DFT results

Within r2SCAN, an added Ge atom in Ni2Si in Pnma (having taken the site of one Si, which it pushed off) is found to have a net Bader charge of germanium of 0.21 e, an atomic magnetic moment of germanium of 0 μB, an Ω$_{rel}$ of 21.0 Å³, a minimum Ge-Ni distance of 2.32 Å and a minimum Ge-Si distance of 2.73 Å.
Within r2SCAN, an O atom (bonded to 1 In and 2 Ga; to 1 In, 1 Ga and 1 Zn without the defect; 2.48 Å from the defect) at interstitial H (charge -1; as H on metal; nearest metals Zn at 1.6 Å, In at 1.9 Å, Ga at 2.5 Å, Ga at 3.0 Å and Ga at 3.4 Å) in In-Ga-Zn oxide (amorphous, 1:1:2 metal atomic ratio) (remark: such values missed their lab check; a learned potential made the glass; usually not the lowest form at this charge; includes a lasting rearrangement of the glass) is found to have a C_Q(¹⁷O) of 5.26 MHz and a quadrupolar asymmetry parameter η$_{Q}$ of 0.52.